Simulation summary

harmonic transition-state theory on optB88-vdW//rev-vdW-DF2 predicts that HCOOH* → HCOO* + H* on Ir(111) precovered with 7.8 CO/nm² (A = 1.03 nm²) (remark: the same calculation in rev-vdW-DF2 missed its lab check on clean surfaces' barriers; the layer rearranges into a higher form than its reference, and a lower one may exist) has a log10 of the forward rate constant in s⁻¹ at 200 °C of 9.5, a log10 of the forward rate constant in s⁻¹ at 300 °C of 10.1, a log10 of the forward rate constant in s⁻¹ at 400 °C of 10.5 and a base-10 logarithm of the per-site reverse rate constant in s⁻¹ at 300 °C and unit coverages of 5.8. harmonic transition-state theory on rev-vdW-DF2 predicts that the reaction step from Al(CH$_3$)$_3$F* and MoF$_5$* to Al(CH$_3$)$_2$F* and Mo(CH$_3$)F$_5$* on the Mo(111) facet (remark: this method missed its lab check on barriers; only an estimate, as no saddle converged; further bonds break past the saddle) has a lg(k$_f$/s⁻¹) at 200 °C, site-normalised, unit coverages of -3.9, a lg(k$_f$/s⁻¹) at 300 °C, site-normalised, unit coverages of -0.8, a lg(k$_f$/s⁻¹) at 400 °C, site-normalised, unit coverages of 1.4 and a base-10 logarithm of the per-site reverse rate constant in s⁻¹ at 300 °C and unit coverages of -6.1. harmonic transition-state theory on r²SCAN+rVV10//rev-vdW-DF2 predicts that AlHF* → AlF* + H* on D0₂₃-ZrAl$_3$(110), Al-terminated (remark: the same calculation in rev-vdW-DF2 missed its lab check on barriers) has a log10 of the forward rate constant in s⁻¹ at 200 °C of 9.7, a log10 of the forward rate constant in s⁻¹ at 300 °C of 10.5, a log10 of the forward rate constant in s⁻¹ at 400 °C of 11.0 and a base-10 logarithm of the per-site reverse rate constant in s⁻¹ at 300 °C and unit coverages of 11.1. harmonic transition-state theory on optB88-vdW//rev-vdW-DF2 predicts that the reaction HI* → H* + I* on Si-terminated MnP-type RhSi(011) (axes b < a < c) precovered with 8.8 I per nm² (A = 1.58 nm²) (remark: the same calculation in rev-vdW-DF2 missed its lab check on clean surfaces' barriers; the barrier may be too high, as the path starts above the reactants' lowest state; the barrier may be too low, as DFT didn't follow the whole path) has a log10 of the forward rate constant in s⁻¹ at 200 °C of 0.8, a log10 of the forward rate constant in s⁻¹ at 300 °C of 2.7, a log10 of the forward rate constant in s⁻¹ at 400 °C of 4.0 and a base-10 logarithm of the reaction probability per incident gas molecule at 300 °C, if not blocked by the layer of -8.8.